Simulation summary

Calculations on the initial uptake of HfCl4 after the inhibitor acetylacetone (enol) (100 Pa; a layer with a one-molecule gap in each cell wherever it stays) on bare Cu(111) against SiOCH (modelled by methylated amorphous SiO2 with 2.8 Si-CH3 and 1.4 OH per nm²) (p_precursor = 10 Pa) with transition-state theory on optB88-vdW//r2SCAN+rVV10 (no better than guessing on published processes) (remark: r2SCAN+rVV10 missed its lab check on sticking probabilities; first steps on ideal surfaces, not a film's selectivity; one patch of a glass that a learned potential made; the limits are for a further step that takes 1 s or no time; the slab may have a lower form; this approach missed its lab check on selectivity; uptake on Cu(111) may be too high) yield a minimum log10 ratio of the uptake rate on Cu(111) to that on SiOCH at 150 °C of -8.0, a minimum log10 ratio of the uptake rate on Cu(111) to that on SiOCH at 250 °C of -9.0, a minimum log10 ratio of the uptake rate on Cu(111) to that on SiOCH at 350 °C of -9.5, an upper limit of log10(R_Cu(111)/R_SiOCH) for uptake at 150 °C of 0.1, an upper limit of log10(R_Cu(111)/R_SiOCH) for uptake at 250 °C of 0.5 and an upper limit of log10(R_Cu(111)/R_SiOCH) for uptake at 350 °C of 1.0.